DFT results

crystal & symmetry & system & theory & remark & result \\
\hline
LaCuOSe & P4/nmm & terbium atom occupying a lanthanum lattice site (Tb$_{\mathrm{La}}$), growth conditions most conducive to defect formation & r²SCAN with HSE06 band edges & - & formation energy with Fermi level in mid gap 0.16 eV \\
akimotoite (MgSiO$_{3}$) & R$\bar{3}$ & nickel atom occupying a magnesium lattice site (Ni$_{\mathrm{Mg}}$) & r²SCAN with HSE06 band edges & - & transition level above valence band (-1/-2) 8.01 eV; transition level below conduction band (-1/-2) 0.13 eV \\
BiInO3 & C2/c & (111) surface, ending in half a plane of O over Bi & DFT-r2SCAN & - & outer atoms move out from slab middle (O) -0.10 Å \\
BaNi$_{2}$S$_{4}$(100) surface & P2$_{1}$/m & top layer Ba, then 2 S, from the bulk band edges & DFT-r2SCAN & - & ionization potential 3.70 eV \\
Cu$_{2}$InAlSe$_{4}$(101) surface & I$\bar{4}$ & top layer Cu, then Se, from the bulk band edges & DFT-HSE06 & - & electron affinity 4.32 eV \\
powellite (CaMoO$_{4}$) & - & chlorine atom occupying an oxygen lattice site (Cl$_{\mathrm{O}}$) & r²SCAN with HSE06 band edges & further charges may be stable & transition level above valence band (+1/0) 3.23 eV; transition level below conduction band (+1/0) 1.65 eV \\
Ba2GeO4 & P21/c & Fe on Ge's site & r²SCAN with HSE06 band edges & further charges may be stable & unpaired electrons (charge +2) 2; unpaired electrons (charge +1) 3; unpaired electrons (charge 0) 4; unpaired electrons (charge -1) 5; unpaired electrons (charge -2) 4 \\
MnSc$_{2}$S$_{4}$(110) surface & Fd$\bar{3}$m & top layer a half layer of S, then a half layer of Sc, a half layer of S and MnScS$_{2}$, from the bulk band edges & DFT-r2SCAN & - & electron affinity 4.56 eV \\